Computed values

formula & system & theory & remark & minimum bond distance r_min(Ti–Cl) [Å] & largest bond length d(Ti–Cl) [Å] & minimum adsorbate–substrate bond length d(Ti–Ge) [Å] & maximum Ti–Ge bond distance to the substrate [Å] & minimum adsorbate–substrate bond length d(Ti–Si) [Å] & maximum Ti–Si bond distance to the substrate [Å] \\
\hline
pristine Si0.5Ge0.5(100) with buckled dimers in a p(2×2) arrangement & Ti atom (in Cl3Ti; bonded to 3 Cl, and to 2 Ge and 2 Si of the surface) of reacted TiCl4 (split into Cl3Ti (on Ge and Si) and Cl (on Si)), surface concentration Γ = 0.82 nm⁻² & r2SCAN+rVV10 & one random arrangement of the alloy; other products may be lower & 2.20 & 2.50 & 2.57 & 2.67 & 2.95 & 3.07 \\